Simulation summary

[scalar-relativistic r2SCAN] Nb + Re system (two neutral atoms in free space), projectile: Nb, target: Re at rest, energy: lab frame, scattering: classical, potential: repulsive part, state: lowest found (remark: not checked against measurements): Sn at 150 eV = 310 eV Å², Sn at 450 eV = 640 eV Å², Sn at 1499 eV = 1270 eV Å², Sn at 4497 eV = 2140 eV Å²
[LAK on r2SCAN geometries] amorphous In-Ga-O with In:Ga = 2:1, O atom (bonded to 2 In and 1 Ga at 1.81 to 2.20 Å), pristine structure from quench run 2 (remark: such values missed their lab check; a learned potential made the glass): ¹⁷O QCC (C_Q) = -3.66 MHz
[RPBE on rescaled r2SCAN geometries] titanium disilicide (Fddd), O bound to the Si vacancy, O coordinated by 1 Si and 2 Ti, vacancy formation energy included, O referenced to O2 gas and removed Si to elemental Si (remark: not checked against measurements): heat of solution without zero-point correction = -0.09 eV, solution energy with zero-point vibrational energy (ZPVE) evaluated at the r2SCAN level = -0.06 eV
[PBE0-D3(BJ)//ωB97X-D3(BJ)] gas-phase DEA channel SiF3(SH) + e⁻ → SiF3⁻ + SH (remark: not checked against measurements): minimum energy thermochemically required for the reaction at 0 K = 1.74 eV
[HSE06] monoclinic (P21/c) HfO2 with Sc on 3.12% of the cation sites and Nb on 3.12% of the cation sites, stress-free, one quasi-random Hf30ScNbO64 cell (remark: not checked against measurements): average high-frequency dielectric constant ε∞ = 4.31
[r2SCAN+SOC] LaCuPb (P63/mmc), DFT-r2SCAN optimised crystal structure: average Fermi velocity = 4.70 ×10⁵ m/s
[LDA] wurtzite Al0.67Sc0.33N with B on 8.33% of the cation sites, (0001) film at -2% biaxial strain, one quasi-random Al28Sc16B4N48 cell (remark: the same calculation in r2SCAN+rVV10 missed its lab check): optical dielectric constant normal to the c-axis = 5.54, extraordinary component of the high-frequency dielectric tensor, E ∥ c = 5.79
[transition-state theory on rev-vdW-DF2//r2SCAN+rVV10] pristine Cu(111), reaction [C4H10O3P]* + HfCl4 → Cl* + [C4H10O3P]HfCl3* at a full inhibitor layer of butylphosphonic acid (bound by BuPO3H2 → PC4H10O3* + ½ H2; 5.4 per nm²), surface cell area 1.48 nm², p = 10 Pa (remark: not checked against measurements; a higher saddle may lie on the way; an inhibitor lifts off the surface, over an unknown barrier; from a constrained structure, not a true saddle; includes a rearrangement of the surface; the product can fall back, so it assumes a further step that takes 1 s; the top may be a constrained point on the way into the layer; with estimated vibrations): log10(net TOF / s⁻¹) at 150 °C, without competing reactions = -15.5, log10(net TOF / s⁻¹) at 250 °C, without competing reactions = -15.0, log10(net TOF / s⁻¹) at 350 °C, without competing reactions = -14.7
[r2SCAN+rVV10] a free-standing (01-12) film of 8 cation layers cut from α (corundum, R-3c) Al2O3, indexed on a 4.8 × 4.8 × 13.0 Å cell, at +2% biaxial strain, bare (remark: not checked against measurements): out-of-plane distance between metal-ion layers 1 and 2, numbered from each free surface and averaged over the two = 1.231 angstrom, out-of-plane distance between metal-ion layers 2 and 3, numbered from each free surface and averaged over the two = 2.120 angstrom, out-of-plane distance between metal-ion layers 3 and 4, numbered from each free surface and averaged over the two = 1.352 angstrom, out-of-plane distance between metal-ion layers 4 and 5, numbered from each free surface and averaged over the two = 2.061 angstrom
[HSE06-D3(BJ)//r2SCAN+rVV10] m-HfO2(-111), clean surface, reaction Hf(acac)3* + Hacac(g) → Hf(acac)4* + H* (on O) at a top Hf atom (originally bonded to 6 O), lateral cell area of 1.31 nm² (remark: not checked against measurements; a state may be metastable; crowded by its periodic images): reaction energy of the ligand uptake step = -0.64 eV
[HSE06] a-HfO2/a-InGaZnO4 interface with a nearby oxygen vacancy, layer: amorphous InGaZnO4, distance from interface 2: 0.9 Å, bonded atoms: 2 Ga + 1 Hf (remark: one site in one model; shallow levels aren't counted; a nearby site is lower; a lower state of another sort isn't counted; a lower structure may be missing): Fermi-level-independent charge state in the band gap of amorphous InGaZnO4 = 2 e
[rev-vdW-DF2] ruthenium incorporated at one Al lattice site 5.3 Å beneath the Al3Ta(110) surface (Al-terminated): height of Ru relative to the top atomic plane of the clean surface = -5.36 angstrom, off-site displacement of Ru = 0.03 angstrom, r(Ru–nearest Al) = 2.65 angstrom, r(Ru–nearest Ta) = 2.85 angstrom, atoms-in-molecules (AIM) charge of ruthenium = -2.18 e, maximum host-atom displacement = 0.14 angstrom